crystal; space group; system; theory; remark; defect–dislocation binding energy, positive for attraction [eV]
molybdenum (Mo); No. 229; H_i at the pure screw dislocation, b = (1/2)⟨111⟩,, 1/2⟨111⟩ dislocation, line along ⟨111⟩, one defect every 8.1 Å along the dislocation; RPBE on PBEsol geometries; the same calculation in r2SCAN missed its lab check in other metals; 0.43